{"compound": "NbFeB4", "space_group": "Pbam", "method": "r²SCAN", "electrons per atom (filled shells, Nb 4d)": 4.0, "band centre from the Fermi level (filled shells, Nb 4d) [eV]": -4.39, "electrons per atom (filled shells, Fe 3d)": 6.8, "band centre from the Fermi level (filled shells, Fe 3d) [eV]": -2.64, "electrons per atom (filled shells, B 2p)": 2.6, "band centre from the Fermi level (filled shells, B 2p) [eV]": -6.09}
{"compound": "Y3In2Te6", "space_group": "C2/m", "method": "r2SCAN+rVV10", "reflectance (450 nm) [%]": 45, "reflectance (550 nm) [%]": 33, "reflectance (633 nm) [%]": 31, "reflectance (650 nm) [%]": 30}
{"compound": "Sc3Ni6Zn2", "space_group": "Im-3m", "method": "r²SCAN", "wavelength (dip in reflectance) [nm]": 540, "reflectance (dip in reflectance) [%]": 60}
{"compound": "HfCe2Cs2Se6", "space_group": "C2/m, #12", "method": "r2SCAN+rVV10", "field gradient Vzz (Cs) [×10²¹ V/m²]": -10.8, "field gradient's asymmetry (Cs)": 0.21, "quadrupole coupling size (Cs) [MHz]": 0.892, "highest NQR line (Cs) [MHz]": 0.190, "field gradient Vzz (Hf) [×10²¹ V/m²]": 1.55, "field gradient's asymmetry (Hf)": 0.72}
{"compound": "PuBaLiO5", "space_group": "C2/c, #15", "method": "r2SCAN+U", "quadrupole coupling size (Ba) [MHz]": 117, "highest NQR line (Ba) [MHz]": 59.0}
{"compound": "PaFr3F8", "space_group": "I4/mmm, #139", "method": "r²SCAN", "nearest neighbours (Pa–F) [Å]": 2.22, "nearest neighbours (Fr–F) [Å]": 3.09}
{"compound": "CuCo4", "space_group": "I4/m, #87", "method": "r²SCAN", "interband ε2 (3 eV)": 14, "interband ε2 (5 eV)": 4.9}
{"compound": "alpha-PbO2-type MnF2", "method": "r2SCAN+SOC", "magnetic anisotropy constant [MJ/m³]": 0.17, "magnetic anisotropy energy [meV per magnetic atom]": 0.040}
{"compound": "Mn2LaCaO6", "space_group": "Pmn21, #31", "method": "r2SCAN+U", "states at the Fermi level [per eV per atom]": 0.13}
{"compound": "PuCl3", "space_group": "R-3, #148", "method": "r2SCAN+rVV10", "electron density of states mass [m_e]": 23, "effective density of conduction states at 300 K [per cm³]": 2.8e+21, "distance to the next conduction band of its spin [eV]": 0.10, "hole density of states mass [m_e]": 31, "effective density of valence states at 300 K [per cm³]": 4.4e+21, "distance to the next valence band of its spin [eV]": 0.03}
{"compound": "AgNiCa", "space_group": "Imma, #74", "method": "r²SCAN", "electrons per atom (filled shells, Ni 3d)": 9.1, "band centre from the Fermi level (filled shells, Ni 3d) [eV]": -1.29, "electrons per atom (filled shells, Ag 4d)": 9.8, "band centre from the Fermi level (filled shells, Ag 4d) [eV]": -5.33}
{"compound": "YGa2", "space_group": "P6/mmm", "method": "r²SCAN", "wavelength (dip in reflectance) [nm]": 430, "reflectance (dip in reflectance) [%]": 42}